Formula & Space group & System & Method & Remark & Energy of formation [eV] \\
\hline
Cd3ZnS2Te2 & Pm & neutral cadmium vacancy (VCd) (site 1 of 3), 32-atom host supercell, chemical potentials taken from the elemental phases & HSE & doubtful: it includes the strain energy of another functional's geometry & 3.98 \\
Ag7Al & P4/mmm & neutral silver vacancy (VAg) (site 3 of 4), in the silver-rich limit, using a cell of 32 atoms & HSE & doubtful: it includes the strain energy of another functional's geometry & 0.80 \\
Cu5Si2S7 & C2 & neutral interstitial nitrogen (N_i), 28-atom host supercell, chemical potentials taken from the elemental phases & GGA-PBEsol & doubtful: it relaxed to a cell whose proportions differ from the given one's by over 8% & 1.92 \\
Hf4CuGa & P4/mcc & neutral copper vacancy (VCu), 24-atom host supercell, chemical potentials taken from the elemental phases & PET-MAD-S 1.6 (machine-learned potential) & - & 1.43 \\